First-principles data

| crystal | symmetry | method | result |
|---|---|---|---|
| Sr2CrPbO6 | Fm-3m, No. 225 | r2SCAN+rVV10 | density of states within about 0.2 eV of the Fermi energy 0.480 states/eV per atom; spin polarisation of the electronic states near the Fermi level 100 %; highest spin moment of any atom 2.073 μB |
| Mo3Fe3Ga2 | R-3m | MACE-MPA-0 (machine-learned potential) | lowest ω_opt(Γ) (< 0 if imaginary) 86.83 cm-1 |